{"formula": "Ti5FeZn4", "sg": "P4/mmm", "xc": "r²SCAN", "mean interband ε2 from 800 to 2500 nm": 32}
{"formula": "TaRhAu2", "sg": "Pmma", "xc": "r²SCAN", "volume [Å³ per atom]": 16.8}